Simulation summary

With HSE06+D3(BJ), we obtain for a 2D form of Hf1 Pt2 Se3 Te3 (space group Cm, No. 8) (layer count 2) a computed bandgap of 0.56 eV.
Calculations on InAl4GaTe3Se3 (space group Cm) with M08-SO yield a computed bandgap of 3.95 eV.